Computed values

## interstitial H near the interface of amorphous Al2O3 on ZnO(11-20), z = 1.8 Å into a-Al₂O₃ (z = 0 at interface 1), nearest bonded atoms 1 O at q = +1 and 1 Al at q = -1
HSE06 hybrid DFT results
remark: one site in one model; shallow levels aren't counted
stable charge across the gap of ZnO: 1 e